Calculated properties

## InN$_{4}$Sc$_{2}$Y (#166)
optB86b-vdW results
formation enthalpy: -1.50 eV per atom

## high-temperature tetragonal NbO$_{5}$P
GGA-PBEsol results
formation enthalpy: -2.54 eV per atom